Calculated properties

| Compound | Space group | Theory | Result |
|---|---|---|---|
| orthorhombic PbZnP14 | Pnma, no. 62 | DFT (r2SCAN) | electrons per atom (filled shells, Zn 3d) 10; band centre from the valence band top (filled shells, Zn 3d) -6.93 eV; electrons per atom (filled shells, Pb 6s) 1.9; band centre from the valence band top (filled shells, Pb 6s) -7.33 eV; electrons per atom (filled shells, Pb 6p) 1.8; band centre from the valence band top (filled shells, Pb 6p) -2.98 eV |
| Hf5Ti2In5 | C2/m | DFT (r2SCAN) | electrons per atom (filled shells, Hf 5d) 3.1; band centre from the Fermi level (filled shells, Hf 5d) -1.87 eV; electrons per atom (filled shells, Ti 3d) 2.9; band centre from the Fermi level (filled shells, Ti 3d) -1.38 eV; electrons per atom (filled shells, In 5s) 1.1; band centre from the Fermi level (filled shells, In 5s) -6.27 eV |
| tetragonal RhNi3Ca2As4 | P-4m2, no. 115 | DFT (r2SCAN) | electrons per atom (filled shells, Ni 3d) 8.9; band centre from the Fermi level (filled shells, Ni 3d) -2.23 eV; electrons per atom (filled shells, Rh 4d) 8.4; band centre from the Fermi level (filled shells, Rh 4d) -2.88 eV; electrons per atom (filled shells, As 4s) 1.7; band centre from the Fermi level (filled shells, As 4s) -11.75 eV |
| orthorhombic GaIn2Ag3 | Cmcm, no. 63 | DFT (r2SCAN) | electrons per atom (filled shells, Ga 4s) 1.4; band centre from the Fermi level (filled shells, Ga 4s) -5.92 eV; electrons per atom (filled shells, Ga 4p) 2.2; band centre from the Fermi level (filled shells, Ga 4p) -3.27 eV |
| monoclinic Bi2BaF8 | C2/m, no. 12 | DFT (r2SCAN) | electrons per atom (filled shells, Ba 5p) 6.0; band centre from the valence band top (filled shells, Ba 5p) -9.95 eV; electrons per atom (filled shells, Bi 6s) 1.9; band centre from the valence band top (filled shells, Bi 6s) -7.19 eV; electrons per atom (filled shells, Bi 6p) 0.9; band centre from the valence band top (filled shells, Bi 6p) -4.21 eV |
| hexagonal Ga5Ta6 | P6_3/mmc, no. 194 | DFT (r2SCAN) | electrons per atom (filled shells, Ta 5d) 4.0; band centre from the Fermi level (filled shells, Ta 5d) -2.21 eV; electrons per atom (filled shells, Ga 4s) 1.1; band centre from the Fermi level (filled shells, Ga 4s) -6.90 eV; electrons per atom (filled shells, Ga 4p) 2.3; band centre from the Fermi level (filled shells, Ga 4p) -3.07 eV |
| orthorhombic SnScAgSe3 | Pnma, no. 62 | r²SCAN+rVV10 | electrons per atom (filled shells, Ag 4d) 9.8; band centre from the valence band top (filled shells, Ag 4d) -4.06 eV; electrons per atom (filled shells, Sc 3d) 1.6; electrons per atom (filled shells, Sn 5s) 1.7; band centre from the valence band top (filled shells, Sn 5s) -6.25 eV; electrons per atom (filled shells, Sn 5p) 2.0 |
| GeF2 | P212121 | r²SCAN+rVV10 | electrons per atom (filled shells, Ge 4s) 1.7; band centre from the valence band top (filled shells, Ge 4s) -3.82 eV; electrons per atom (filled shells, Ge 4p) 1.0; band centre from the valence band top (filled shells, Ge 4p) -3.48 eV; electrons per atom (filled shells, F 2p) 5.6; band centre from the valence band top (filled shells, F 2p) -4.19 eV |
| triclinic BaBi6O20As4 | P-1, no. 2 | DFT (r2SCAN) | electrons per atom (filled shells, As 4s) 0.5; band centre from the valence band top (filled shells, As 4s) -8.20 eV; electrons per atom (filled shells, As 4p) 1.2; band centre from the valence band top (filled shells, As 4p) -4.55 eV; electrons per atom (filled shells, O 2p) 5.0; band centre from the valence band top (filled shells, O 2p) -2.28 eV |
| monoclinic IrNiTe4 | P2/m, no. 10 | r²SCAN+rVV10 | electrons per atom (filled shells, Ni 3d) 8.8; band centre from the Fermi level (filled shells, Ni 3d) -2.36 eV; electrons per atom (filled shells, Ir 5d) 8.1; band centre from the Fermi level (filled shells, Ir 5d) -2.93 eV; electrons per atom (filled shells, Te 5s) 1.9; band centre from the Fermi level (filled shells, Te 5s) -11.67 eV |
| orthorhombic NiEuSi2 | Cmcm, no. 63 | DFT (r2SCAN) | electrons per atom (filled shells, Si 3p) 2.8; band centre from the Fermi level (filled shells, Si 3p) -3.26 eV |
| orthorhombic Nb4Ti2Ge5 | Ibam, no. 72 | DFT (r2SCAN) | electrons per atom (filled shells, Ge 4p) 2.9; band centre from the Fermi level (filled shells, Ge 4p) -3.58 eV |
| Zr5FeRu4 | P4/mmm | DFT (r2SCAN) | electrons per atom (filled shells, Zr 4d) 2.9; band centre from the Fermi level (filled shells, Zr 4d) -2.73 eV; electrons per atom (filled shells, Fe 3d) 6.9; band centre from the Fermi level (filled shells, Fe 3d) -1.65 eV; electrons per atom (filled shells, Ru 4d) 7.4; band centre from the Fermi level (filled shells, Ru 4d) -2.72 eV |
| C11H10N2O2 | Cc | r²SCAN+rVV10 | electrons per atom (filled shells, C 2p) 2.7; band centre from the valence band top (filled shells, C 2p) -5.02 eV; electrons per atom (filled shells, H 1s) 0.7; band centre from the valence band top (filled shells, H 1s) -5.63 eV; electrons per atom (filled shells, O 2p) 4.2; band centre from the valence band top (filled shells, O 2p) -4.73 eV |
| rhombohedral Fe7Mn6 | R-3m, no. 166 | DFT (r2SCAN) | electrons per atom (filled shells, Mn 3d) 5.6; band centre from the Fermi level (filled shells, Mn 3d) -2.98 eV; electrons per atom (filled shells, Fe 3d) 6.8; band centre from the Fermi level (filled shells, Fe 3d) -2.40 eV |
| cubic Bi4Pt3Ce3 | I-43d, no. 220 | r²SCAN+rVV10 | electrons per atom (filled shells, Ce 5d) 2.3; band centre from the Fermi level (filled shells, Ce 5d) -2.36 eV; electrons per atom (filled shells, Ce 4f) 1.1; band centre from the Fermi level (filled shells, Ce 4f) -0.43 eV; electrons per atom (filled shells, Pt 5d) 9.0; band centre from the Fermi level (filled shells, Pt 5d) -3.28 eV |
| tetragonal NbEuNaKO5 | P4/nmm, no. 129 | DFT (r2SCAN) | electrons per atom (filled shells, Nb 4d) 2.6; band centre from the valence band top (filled shells, Nb 4d) -3.65 eV; electrons per atom (filled shells, O 2p) 4.9; band centre from the valence band top (filled shells, O 2p) -2.23 eV |
| tetragonal SnPbBaBr6 | P4_2nm, no. 102 | r²SCAN+rVV10 | electrons per atom (filled shells, Ba 5p) 6.0; band centre from the valence band top (filled shells, Ba 5p) -12.29 eV; electrons per atom (filled shells, Pb 6s) 2.0; band centre from the valence band top (filled shells, Pb 6s) -7.06 eV; electrons per atom (filled shells, Pb 6p) 1.3; electrons per atom (filled shells, Sn 5s) 2.0 |
| cubic SnZrCaBaO6 | F-43m, no. 216 | DFT (r2SCAN) | electrons per atom (filled shells, Ba 5p) 5.9; band centre from the valence band top (filled shells, Ba 5p) -10.32 eV; electrons per atom (filled shells, Zr 4d) 1.9; band centre from the valence band top (filled shells, Zr 4d) -2.93 eV; electrons per atom (filled shells, Sn 5s) 0.6; band centre from the valence band top (filled shells, Sn 5s) -6.21 eV |
| orthorhombic IrCo3 | Cmmm, no. 65 | DFT (r2SCAN) | electrons per atom (filled shells, Co 3d) 7.7; band centre from the Fermi level (filled shells, Co 3d) -2.97 eV; electrons per atom (filled shells, Ir 5d) 8.1; band centre from the Fermi level (filled shells, Ir 5d) -3.74 eV |
| monoclinic NbK5O5 | C2/c, no. 15 | DFT (r2SCAN) | electrons per atom (filled shells, K 3p) 6.0; band centre from the valence band top (filled shells, K 3p) -12.71 eV; electrons per atom (filled shells, Nb 4d) 2.7; band centre from the valence band top (filled shells, Nb 4d) -2.71 eV; electrons per atom (filled shells, O 2p) 5.1; band centre from the valence band top (filled shells, O 2p) -1.32 eV |
| tetragonal ordered LiAg2In0.5Ga0.5 | P4/mmm, no. 123 | DFT (r2SCAN) | electrons per atom (filled shells, Ag 4d) 9.8; band centre from the Fermi level (filled shells, Ag 4d) -5.16 eV; electrons per atom (filled shells, In 5s) 1.4; band centre from the Fermi level (filled shells, In 5s) -5.95 eV; electrons per atom (filled shells, In 5p) 2.8; band centre from the Fermi level (filled shells, In 5p) -2.61 eV |
| tetragonal AuCu2La5 | I4/mcm, no. 140 | DFT (r2SCAN) | electrons per atom (filled shells, Au 5d) 9.5; band centre from the Fermi level (filled shells, Au 5d) -4.99 eV |
| orthorhombic NiHfSi | Pnma, no. 62 | DFT (r2SCAN) | electrons per atom (filled shells, Hf 5d) 3.2; band centre from the Fermi level (filled shells, Hf 5d) -2.85 eV; electrons per atom (filled shells, Ni 3d) 8.8; band centre from the Fermi level (filled shells, Ni 3d) -2.58 eV; electrons per atom (filled shells, Si 3p) 3.2; band centre from the Fermi level (filled shells, Si 3p) -3.77 eV |
| C6H12N2O8S3Zn | P21 | r²SCAN+rVV10 | electrons per atom (filled shells, C 2p) 2.3; band centre from the valence band top (filled shells, C 2p) -5.75 eV; electrons per atom (filled shells, O 2p) 4.9; band centre from the valence band top (filled shells, O 2p) -4.31 eV; electrons per atom (filled shells, S 3p) 3.8; band centre from the valence band top (filled shells, S 3p) -3.54 eV |
| hexagonal IrSc6Se2 | P-62m, no. 189 | DFT (r2SCAN) | electrons per atom (filled shells, Sc 3d) 1.9; band centre from the Fermi level (filled shells, Sc 3d) -1.81 eV; electrons per atom (filled shells, Ir 5d) 8.1; band centre from the Fermi level (filled shells, Ir 5d) -3.36 eV; electrons per atom (filled shells, Se 4p) 4.7; band centre from the Fermi level (filled shells, Se 4p) -5.16 eV |
| AlCr3VS8 | R3m | DFT (r2SCAN) | electrons per atom (filled shells, Al 3p) 1.6; electrons per atom (filled shells, Cr 3d) 4.7; band centre from the valence band top (filled shells, Cr 3d) -2.29 eV; electrons per atom (filled shells, V 3d) 3.6; band centre from the valence band top (filled shells, V 3d) -2.53 eV; electrons per atom (filled shells, S 3p) 4.6 |
| monoclinic DyI3O9 | P2_1/c, no. 14 | DFT (r2SCAN) | electrons per atom (filled shells, Dy 5d) 1.1; band centre from the valence band top (filled shells, Dy 5d) -3.15 eV; electrons per atom (filled shells, I 5p) 2.2; band centre from the valence band top (filled shells, I 5p) -4.91 eV; electrons per atom (filled shells, O 2p) 4.9; band centre from the valence band top (filled shells, O 2p) -2.14 eV |
| orthorhombic Cu2Pd3Si | Cmmm, no. 65 | DFT (r2SCAN) | electrons per atom (filled shells, Pd 4d) 9.4; band centre from the Fermi level (filled shells, Pd 4d) -3.69 eV; electrons per atom (filled shells, Cu 3d) 9.8; band centre from the Fermi level (filled shells, Cu 3d) -2.45 eV; electrons per atom (filled shells, Si 3p) 2.8; band centre from the Fermi level (filled shells, Si 3p) -4.99 eV |
| orthorhombic ordered Sn0.2Ge0.8Te | Immm, no. 71 | r²SCAN+rVV10 | electrons per atom (filled shells, Sn 5s) 1.8; band centre from the Fermi level (filled shells, Sn 5s) -6.61 eV; electrons per atom (filled shells, Sn 5p) 2.0; electrons per atom (filled shells, Ge 4s) 1.9; band centre from the Fermi level (filled shells, Ge 4s) -7.86 eV; electrons per atom (filled shells, Ge 4p) 2.2 |
| orthorhombic ordered Rb2AgSb0.5As0.5 | Amm2, no. 38 | r²SCAN+rVV10 | electrons per atom (filled shells, Sb 5p) 4.5; band centre from the valence band top (filled shells, Sb 5p) -0.89 eV; electrons per atom (filled shells, As 4s) 1.8; band centre from the valence band top (filled shells, As 4s) -9.43 eV; electrons per atom (filled shells, As 4p) 4.5; band centre from the valence band top (filled shells, As 4p) -0.88 eV |
| tetragonal Al2MoTi | P4/mmm, no. 123 | DFT (r2SCAN) | electrons per atom (filled shells, Ti 3d) 2.9; band centre from the Fermi level (filled shells, Ti 3d) -1.95 eV; electrons per atom (filled shells, Mo 4d) 5.5; band centre from the Fermi level (filled shells, Mo 4d) -2.30 eV; electrons per atom (filled shells, Al 3p) 2.3; band centre from the Fermi level (filled shells, Al 3p) -3.61 eV |